First-principles data

According to RPBE//rev-vdW-DF2, the reaction CHNC(CH3)NC* → CNC(CH3)NC* + H* on Ru(0001) has an Ea from the adsorbed reactant of 0.57 eV.
According to r2SCAN, a peroxo defect of charge +2 arising from hole self-trapping in noncrystalline Ga-Zn oxide (Ga:Zn molar ratio 1:2) (localized within a few Å of an O site at the valence band maximum, originally coordinated by three Zn at 1.81, 1.89 and 1.89 Å) (remark: a learned potential made the glass; not checked against measurements, and a related check on crystals missed; one site in one model; the holes would rather be in the valence band) has an Ec − ε(0/+2) of 1.77 eV and an ε(0/+2) − Ev of -0.23 eV.
According to harmonic transition-state theory on RPBE//rev-vdW-DF2, the reaction Ta(NH)Br5* → TaBr5* + NH* on N-terminated ε-TaN(10-11) (remark: only an estimate, as no saddle converged; a reactant or product has no intact minimum; further bonds break past the saddle) has a log10 kf(200 °C) in s⁻¹ of 7.0, a log10 kf(300 °C) in s⁻¹ of 7.9 and a log10 kf(400 °C) in s⁻¹ of 8.6.
According to HSE06 (partly with r²SCAN force constants) + T-matrix and Boltzmann transport, a Zr-on-In substitution in zinc blende indium monophosphide (F-43m, No. 216) (defects of charge +1 at 1 × 10²⁰ cm⁻³, no scattering by free electrons or holes) (remark: the same calculation in r2SCAN missed its lab check on dopants that give free carriers) has an average inverse relaxation time for phonon-defect scattering at 0.5 THz (mass term only) of 0.0019 ns⁻¹, an average inverse relaxation time for phonon-defect scattering at 1 THz (mass term only) of 0.041 ns⁻¹, an average inverse relaxation time for phonon-defect scattering at 1.5 THz (mass term only) of 0.36 ns⁻¹, an average inverse relaxation time for phonon-defect scattering at 2 THz (mass term only) of 2.9 ns⁻¹ and an average inverse relaxation time for phonon-defect scattering at 3 THz (mass term only) of 9.9 ns⁻¹.
According to HSE06, O vacancy decorated with 2 F atoms near the amorphous SiO₂/amorphous InGaZnO₄ interface (distance from interface 2 into the amorphous InGaZnO₄: 3.1 Å) (remark: one site in one model; a lower structure may be missing; not checked against measurements) has a ΔE_pass relative to F₂ molecules, EF at mid-gap of a-InGaZnO₄ (negative = exothermic) of -5.40 eV and a passivation reaction energy ΔE (reactants 2 HF, product H₂, negative if exothermic), EF at amorphous InGaZnO₄ midgap of 0.41 eV.
According to PBE0-D3(BJ), the gas-phase reaction YCp3(NCMe) → YCp3 + MeCN (NCMe: acetonitrile) has a reactant Y-N distance to the leaving group of 2.465 Å, a total Wiberg-Mayer bond order to the leaving ligand of 0.35, an inverse compliance constant of the breaking bond of 63 N/m, a net Bader charge on the leaving group in the reactant of 0.01 e and an electronic dissociation energy to frozen fragments of 79 kJ mol⁻¹.
At the transition-state theory on r²SCAN+rVV10 level, MoCl5 adsorbed on a full inhibitor layer of pyridine (bound by pyridine → C5H4N* + ½ H2; 4.7 per nm²) on bare (111) face of copper (1.48 nm² periodic slab, gas held at 10 Pa) (remark: not checked against measurements; each molecule is taken to wait as the bound ion; the adsorbed precursor is ionized, so this holds only at about one per cell; with estimated vibrations) shows a log10 of the equilibrium site occupancy (fraction of sites) by the intact molecule at 400 °C, neglecting reactions of 0.0.
According to transition-state theory on ωB97M-V//r²SCAN+rVV10, the reaction O-H* + Hf(NMe2)4 → O-Hf(NMe2)3* + HNMe2 (Hf(NMe2)4 = tetrakis(dimethylamido)hafnium) at a full inhibitor layer of methanesulfonic acid (bound by MeSO3H + OH* → CH3SO3* + H2O; 4.2 per nm²) on a-HfO₂ with an OH site density of 6.7 sites/nm² (1.19 nm² periodic slab, gas held at 10 Pa) (remark: not checked against measurements; a surface atom is drawn up, over an unknown barrier; one patch of a glass that a learned potential made; other bonds change too; with estimated vibrations) has a log10 k in s⁻¹ for the product desorption step at 250 °C of 12.7.
At the ωB97M-V//PBE0-D3(BJ) in PySCF level, the gas-phase reaction MgF → Mg + F (remark: not checked against measurements) shows an enthalpy of bond dissociation at 298 K of 414.8 kJ mol⁻¹.
According to RPBE-D3//r²SCAN+rVV10, MoOCl₄ adsorbate on a clean Cu₂O(111) substrate (adsorbed as the whole molecule, 0.81 per square nanometre) (remark: not checked against measurements; partly dissociated, with a bond stretched by over 18%; the gap nearly closes, so it's sensitive to the cell and method; distant slab atoms move, so it may depend on the cell's size; the surface is metastable, as it has a lower form; at best metastable, as a reacted form is lower in r2SCAN+rVV10) has an Ead (negative values indicate attraction to the surface) of -3.26 eV.
At the r²SCAN-D4//PBE0-D3(BJ) level, the gas-phase reaction Mo(CO)5(py) → Mo(CO)4(py) + CO (py: pyridine) (remark: this method missed its lab check) shows an enthalpy of bond dissociation at 298 K of 163.0 kJ mol⁻¹.
According to HSE06, A15 Nb3Al (Pm-3n) (remark: not checked against measurements; the lattice has imaginary phonons at 295 K in one or more functionals; this method has a lower state, which isn't used) has a resistivity–mean free path product, constant-λ approximation of 7.52 ×10⁻¹⁶ Ω m².
According to B2GP-PLYP-D3(BJ)//ωB97X-D3(BJ), the unimolecular decomposition of TiF(NH₂)(g) to Ti(NH₂)(g) and F(g) (remark: not checked against measurements) has a bond dissociation energy D_0 of 6.52 eV.
At the LAK on r²SCAN geometries level, a Zn atom (bonded to 4 O; 3.93 Å from the defect) at an O vacancy (charge +2; the missing O was bonded to 1 In and 3 Zn; nearest metals In at 2.1 Å, Zn at 2.3 Å, Zn at 2.7 Å, Zn at 3.1 Å and Zn at 3.2 Å) in amorphous In-Zn oxide (In:Zn = 1:3) (remark: such values missed their lab check; a learned potential made the glass) shows a ⁶⁷Zn quadrupole coupling C_Q (eQV_zz/h) of 14.1 MHz.
At the r²SCAN+rVV10 level, t-phase ZrO₂ (P42/nmc) with 6.25% Ga (cation-site basis) and 1.56% compensating O vacancies (O-site basis) (epitaxially strained to the (001) plane of the polar phase at -3% biaxial strain, in its own lowest-energy orientation, single Zr₃₀Ga₂O₆₃ SQS) shows an effective coordination of Ga atoms of 4.0, a mean bond length of gallium atoms of 1.875 Å, an effective coordination of Zr atoms of 6.5, a mean bond length of zirconium atoms of 2.131 Å, an effective coordination of O atoms of 3.2 and a mean bond length of oxygen atoms of 2.113 Å.
According to r2SCAN, Sb substituting for Si at the (101) twin boundary in MnP-type NiSi (substituting for Si 0.3 Å from the boundary plane, one solute atom per 1.01 nm²) (remark: not checked against measurements) has a bulk-to-segregation-site energy difference for the solute, substitutional in bulk NiSi as reference (negative = exothermic segregation) of -0.77 eV.
According to r²SCAN+rVV10, the reaction Si-O + HF → Si-F + H-O of one molecule with one Si-O bond in organosilicate glass (SiCOH) with CH2 as a quarter of its bridges (modelled as Si32C16O48H32) (lowest found in a search over such bonds) (remark: barely checked against measurements; the glass is a bond-switching model; probably about 0.2 eV too low, to judge by coupled cluster on molecules) has a transition-state energy relative to the gas-phase molecule and pristine glass of 0.38 eV.
At the B3LYP-D4/C-PCM level, the intermediate in the aqueous cleavage of the Ge-O bond of Ge(OH)3-OSiH3 (a cluster model of SiGe's oxide) by NH2OH (by its O) (3 further explicit waters, etchant at 1 mol/L, associative path; at this point: adduct) shows a r(Ge–O_leaving) of 1.877 Å.
At the LAK on r²SCAN geometries level, a Zn atom (bonded to 4 O at 1.96 to 2.07 Å) in amorphous In-Ga-Zn oxide (In:Ga:Zn = 1:1:4) (defect-free, quenched sample 3) (remark: such values missed their lab check; a learned potential made the glass) shows a ⁶⁷Zn quadrupole coupling C_Q (eQV_zz/h) of 13.7 MHz.
According to ωB97M-V/SMD//B3LYP-D4, Si–O hydrolysis of SiF₃-OPO(OH)₂ (PSG cluster model) in pure water (3 additional explicit water molecules, pure water, associative mechanism) (remark: this method missed its lab check) has a G_rel of the reactant complex (RC) at 25 °C, with the infinitely separated reactants set to zero of -10.2 kJ mol⁻¹, a G(TS1) − G(separated reactants) for Si–O formation at 25 °C of -3.9 kJ mol⁻¹, a free energy of intermediate 1 (adduct) at 25 °C with respect to the separated reactants of -28.0 kJ mol⁻¹, a Gibbs free energy of the second transition state (H transfer) relative to the separated reactants at 25 °C of -18.3 kJ mol⁻¹, a ΔG of the second intermediate vs. separated reactants (adduct, 25 °C) of -38.1 kJ mol⁻¹ and a Gibbs energy ΔG of the Si–O bond-breaking transition state TS3 at 25 °C referenced to infinitely separated reactants of -22.1 kJ mol⁻¹.
At the ωB97M-V/SMD//B3LYP-D4 level, the fourth intermediate in the aqueous cleavage of the Si-N bond of Si(NH2)2F-N(SiH3)2 (a cluster model of silicon nitride) by H3PO4 (3 further explicit waters, etchant at 1 mol/L, associative path; at this point: adduct) shows a bond order (Wiberg) of the Si–N linkage to the departing fragment of 0.61, an IAO charge on the central Si atom of 1.79 e and an IAO partial charge of the leaving nitrogen atom of -1.32 e.
At the LC-ωPBE-D3(BJ)/SMD//B3LYP-D4 with no outer waters level, the aqueous conversion of [Co(C6H4O2)(OH)(H2O)]⁻ (distorted tetrahedral, quartet, ligand bound by 2 phenolic O) to [Co(C6H4O2)(OH)(H2O)2]⁻ (trigonal bipyramidal, quartet, ligand bound by 2 phenolic O) (balanced by liquid water; ligand, in any protonation state: catecholate) (remark: not checked against measurements) shows a standard Gibbs energy difference (products − reactants) at 25 °C of 29.0 kJ mol⁻¹.
According to PBEsol ΔSCF on HSE06 geometries, an O atom (bonded to 3 Al at 1.80 to 1.89 Å; 2.6 Å from the defect's centre; 1.2 Å into the amorphous Al2O3 from the interface at the N face (000-1) of Al0.25Ga0.75N) at an O vacancy (charge +2; 2.9 Å into the amorphous Al2O3 from the interface at the N face (000-1) of Al0.25Ga0.75N) in a stack of Al₂O₃ layer on the (0001) surface of Al₀.₂₅Ga₀.₇₅N (remark: atoms' shifts narrowly missed their lab check; one small model of the interface; the glass has partly ordered; includes a wider rearrangement of the stack; atoms move off their sites) has a ΔBE(O 1s) vs. the interior mean of defect-free amorphous Al₂O₃ of 1.50 eV, an O 1s initial-state shift with respect to the average binding energy in the interior of the amorphous Al₂O₃ without the defect of 1.68 eV and a final-state relaxation component of the oxygen 1s photoemission shift from the average line inside the amorphous Al₂O₃ before the defect is introduced of -0.18 eV.
At the r²SCAN-D4//ωB97X-D3(BJ) level, the process e⁻ + Zr(GeH₃)Cl₃ → ZrCl₃⁻ + GeH₃ (DEA, gas phase) (remark: not checked against measurements; a ground state's spin is unsure) shows a 0 K thermochemical threshold energy of 0.99 eV.